grain boundary diffusion of Ag along the Σ7 (321)[-111] symmetric tilt boundary in fcc Rh was studied in RPBE (remark: the same calculation in r2SCAN missed its lab check), where its energy penalty for substitutional occupancy by Ag relative to its most stable state there equals 0.00 eV and its energy of the Ag_Rh–V_Rh pair relative to the most stable Ag state there equals 0.40 eV.
Within r²SCAN, silver diffusing through bulk ruthenium (remark: this method missed its lab check) is found to have an energy penalty for substitutional occupancy by Ag relative to its most stable state there of 0.00 eV and an energy of the Ag_Ru–V_Ru pair relative to the most stable Ag state there of 2.43 eV.